When Bi substituting for Te (site 2 of 3) in CdHg3Te4 (Pmn21) (1 in 16) is calculated with HSE (remark: doubtful: the cell isn't fully relaxed), the substitution energy is 1.82 eV.
When an Al_Ge center in Co5Ge3 (P63/mcm, #193) (1/12 substitution) is calculated with PET-OMat-S (machine-learned potential), the substitution energy is -0.41 eV.
When a Ta_Hf center in HfNbZn2 (P4/mmm, #123) (1/8 substitution) is calculated with r²SCAN, the substitution energy is 0.36 eV.
When a Bi_S center in SrCuSF (P4/nmm, #129) (1/8 substitution) is calculated with WC (remark: doubtful: it includes the strain energy of another functional's geometry), the substitution energy is 3.05 eV.
We ran HSE on a Se_Te center (site 2 of 6) in BiSb2GaTe6 (P1, #1) (1/18 substitution) (remark: doubtful: it includes the strain energy of another functional's geometry) and found that its substitution energy is -0.93 eV.
We ran HSE on a Sn_Cr center (next to 4 Cr and 4 Ti) in TiCr2Mn (F-43m, #216) (1/16 substitution) and found that its substitution energy is -1.20 eV.
We ran r2SCAN+SOC on a Ge_Al center in LaYGaAl (F-43m, #216) (1/16 substitution) and found that its substitution energy is -0.76 eV.
We ran GGA-PBEsol on B substituting for Zn in Cd2HgZnTe4 (Amm2) (1 in 4) (remark: doubtful) and found that its substitution energy is 3.02 eV.
We ran vdW-DF-cx on an Au_Ta center (site 1 of 2) in 6R-TaSe2 (1/8 substitution) (remark: doubtful: it includes the strain energy of another functional's geometry) and found that its substitution energy is 3.23 eV.
We ran r2SCAN+rVV10 on a Ge_O center (site 1 of 2) in Ta2VO6 (P42/mnm, #136) (1/24 substitution) (remark: not the ground state) and found that its substitution energy is 9.41 eV.
When Ni substituting for Au (site 2 of 2) in Au3Cu (Pmmn) (1 in 24) is calculated with GGA-PBEsol, the substitution energy is 0.29 eV.
When Si substituting for Al in GaAlB2As4 (Amm2) (1 in 4) is calculated with HSE (remark: doubtful: it includes the strain energy of another functional's geometry), the substitution energy is 1.83 eV.